Computed values

Task: estimate the PBE result for PdAuSn8 (C222) (+1.6% uniaxial strain along [010]).
Answer: N(E) within ~0.2 eV of EF 0.389 states/eV per atom

Task: estimate the r2SCAN+rVV10 result for HfN (P6₃/mmc) (P63/mmc symmetry prior to optimization).
Answer: N(E) within ~0.2 eV of EF 0.251 states/eV per atom and average Fermi velocity 5.135 10⁵ m/s

Q: What does PBE give for CSi5 (Imm2)?
A: The N(E) within ~0.2 eV of EF is 0.060 states/eV per atom.

Q: What does optB86b-vdW give for TaNb₃C₄ (P6̄m2) (+2.4% (0001) biaxial strain)?
A: The N(E) within ~0.2 eV of EF is 0.497 states/eV per atom.

Q: What does PBEsol give for orthorhombic OsB₂ (Pmmn) (at 8 GPa)?
A: The N(E) within ~0.2 eV of EF is 0.201 states/eV per atom.

Task: estimate the PBE result for rock salt SiC.
Answer: N(E) within ~0.2 eV of EF 0.137 states/eV per atom

Task: estimate the r2SCAN result for InGaBi₂ (R3̄m).
Answer: N(E) within ~0.2 eV of EF 0.578 states/eV per atom and average Fermi velocity 9.596 10⁵ m/s

Task: estimate the vdW-DF-C09 result for PdNiTe₄ (P2/m) ((001)-plane biaxial strain: +3%, cell clamped out of plane).
Answer: N(E) within ~0.2 eV of EF 0.511 states/eV per atom, energy relative to the unstrained structure 20.02 meV/atom and average in-plane normal stress (+ tensile, − compressive) 3.963 GPa

Task: estimate the PBEsol result for Heusler MnRh₂Ge (Fm3̄m).
Answer: N(E) within ~0.2 eV of EF 0.534 states/eV per atom, average Fermi velocity 3.719 10⁵ m/s, degree of spin polarisation around EF 4.51 % and maximum atom-resolved spin moment 3.525 Bohr magnetons

Q: What does PBEsol give for Ba₃Al₂Si₂ (Immm)?
A: The N(E) within ~0.2 eV of EF is 0.556 states/eV per atom.

Q: What does r2SCAN give for hcp Pt (P63/mmc)?
A: The N(E) within ~0.2 eV of EF is 1.687 states/eV per atom, the average Fermi velocity is 4.159 10⁵ m/s and the structural energy difference ΔE relative to the fcc phase is 58.07 meV/atom.

Q: What does PBEsol give for fluorite-type CoSi₂ (Fm3̄m)?
A: The N(E) within ~0.2 eV of EF is 0.343 states/eV per atom and the average Fermi velocity is 7.521 10⁵ m/s.